Dissolved Ca in Ta4N5 (I4/m) (rich limits from the elemental reference phases or the onset of spontaneous vacancy formation, neglecting secondary compound phases) was studied in optB86b-vdW on r2SCAN geometries (remark: not checked against measurements), where its equilibrium activation energy of diffusion as an interstitial, from its most stable site (Ta-rich) equals 5.40 eV and its equilibrium activation energy of diffusion as an interstitial, from its most stable site (N-rich) equals 7.23 eV.